First-principles data

compound, space group, case, functional, remark, result
LiSbS3, "R3c, No. 161", -, PBEsol, -, hole mass (harmonic mean over directions) 0.833 m_e
palladium gold zinc germanide PdAuZn2Ge2, "R3m, No. 160", -, PET-OMat-S (machine-learned potential), -, energy of formation -0.19 eV per atom
scandium indium aluminum nitride ScIn2AlN4, "P3m1, No. 156", on the lattice of ScIn2GaN4, PBEsol0, -, calculated smallest direct gap 2.523 eV
potassium lanthanum titanium oxide KLaTi2O6, "P4/mmm, No. 123", +3% biaxial strain in the (100) plane, PET-OMat-S (machine-learned potential), -, volume 12.7 Å³ per atom
calcium magnesium arsenide CaMg2As2, "P-3m1, No. 164", "+1.6% biaxial strain in the (0001) plane, other dimensions held", GW (G₀W₀@PBE), -, calculated band gap 1.95 eV
MgCr6Al2GaAs3, "P-6m2, No. 187", -0.5% biaxial strain in the (0001) plane, TPSS, -, density of states within about 0.4 eV of the Fermi level 0.667 states/eV per atom
titanium chromium nitride Ti5Cr2N7, "C2/m, No. 12", C2/m order with 48% unlike pairs, r2SCAN, -, net moment 0.20 μB per atom
LuY2O4Cl, "P4/mmm, No. 123", at 3 GPa, PBE, -, volume 15.9 Å³ per atom
Re3Fe3Ni2 intermetallic, "Amm2, No. 38", -, MACE-MPA-0 (machine-learned potential), -, lowest optical phonon at the zone centre (negative if imaginary) 88.09 cm⁻¹
sodium lithium hydride NaLi3H4, "Pmmm, No. 47", "+1.5% biaxial strain in the (100) plane, other dimensions held", LDA, -, hole mass (harmonic mean over directions) 0.623 m_e
WTaSe2Te2, P-6m2, -, r2SCAN+D3(BJ), -, density of states within about 0.2 eV of the Fermi level 0.636 states/eV per atom
manganese nickel zinc telluride MnNiZn2Te4, "Pmm2, No. 25", +2% biaxial strain in the (001) plane, PBE, "doubtful: the k-mesh, or the interpolation on it, may be too coarse", net moment 0.41 μB per atom